- ReU3O12 in Im-3m, No. 229, +1.5% equibiaxial strain in (110): r²SCAN (remark: doubtful: the cells may be in different spin or electronic states, so their differences needn't come from the stated change) near-Fermi-level density of states (DOS, window half-width ≈ 0.4 eV) 0.256 states/eV per atom, spin polarization near the Fermi level 68.10 %, highest spin magnetic moment among all atomic sites 0.448 μ_B, strain-induced change in total energy 1.757 meV per atom
- VHgS2 in Pmc2_1, No. 26, spin-restricted: rVV10 near-Fermi-level density of states (DOS, window half-width ≈ 0.4 eV) 0.612 states/eV per atom, ΔE with respect to the FM-initialized state 7.20 meV per V atom
- Ga3Hf5 in P6_3/mcm, No. 193, +1.6% equibiaxial strain in (0001): optB88-vdW near-Fermi-level density of states (DOS, window half-width ≈ 0.4 eV) 0.802 states/eV per atom
- Nb2SSeTe2 in P3m1, +0.5% biaxial strain in the (0001) plane: LDA near-Fermi-level density of states (DOS, window half-width ≈ 0.4 eV) 0.771 states/eV per atom
- Pd8PtBa3 in R-3m, No. 166: AM05 near-Fermi-level density of states (DOS, window half-width ≈ 0.4 eV) 0.669 states/eV per atom
- MoNb4Si3C8 in P3m1, No. 156, -0.8% equibiaxial strain in (0001): PBEsol near-Fermi-level density of states (DOS, window half-width ≈ 0.4 eV) 0.460 states/eV per atom, strain-induced change in total energy 1.893 meV per atom, mean biaxial stress (tension positive) -2.937 GPa
- HgCrO2 in R-3m, No. 166, spin spiral, turn angle 90°: LDA near-Fermi-level density of states (DOS, window half-width ≈ 0.4 eV) 0.714 states/eV per atom, highest spin magnetic moment among all atomic sites 2.071 μ_B, energy relative to the ferromagnetically initialized state 77.25 meV per Cr atom
- In6NSb2PAs2 in Cm, +1.2% biaxial strain in the (001) plane: LDA near-Fermi-level density of states (DOS, window half-width ≈ 0.4 eV) 0.149 states/eV per atom